Calculated properties

r2SCAN+rVV10 run on free-standing (110)-oriented anatase TiO2 film (I41/amd, 12 cation layers thick), H2O coverage of 3 per 25 Å² on each side (remark: not checked against measurements; some molecules are loosely bound and turn easily; sensitive to the arrangement of H) finished: avg. O bond length (O CN = 2, higher-E_vac side) = 1.86 angstrom, mean Bader charge on O atoms coordinated to 2 cations on the higher-vacuum-level face = -1.11 e, average cation–OH bond length for OH coordinated to 1 cation on the higher-vacuum-level face = 1.89 angstrom, average OH Bader charge on the termination with the higher vacuum level (species bound to 1 cation) = -0.60 e, ⟨d(OH–cation)⟩ for OH shared by 2 cations (higher-vacuum-level surface) = 2.06 angstrom, average Bader charge of OH bonded to 2 cations on the surface with the higher vacuum level = -0.64 e
r2SCAN+rVV10 run on isolated slab with 5 metal-atom layers built from bulk non-polar Pbcn HfO2 in the (111) orientation, hkl for a 4.9 × 5.7 × 5.2 Å cell, ε_biax = -3%, bare (remark: not checked against measurements; it may have no barrier to the lower form; only metastable) finished: mean M–(μ_2-O) bond distance on the face with the lower vacuum energy level = 1.99 angstrom, average net charge from Bader partitioning for oxygen bonded to 2 cations at the surface with the lower vacuum energy level = -1.27 e, mean M–(μ_3-O) bond distance on the face with the lower vacuum energy level = 2.13 angstrom, average net charge from Bader partitioning for oxygen bonded to 3 cations at the surface with the lower vacuum energy level = -1.33 e, mean M–(μ_4-O) bond distance on the face with the lower vacuum energy level = 2.19 angstrom, average net charge from Bader partitioning for oxygen bonded to 4 cations at the surface with the lower vacuum energy level = -1.35 e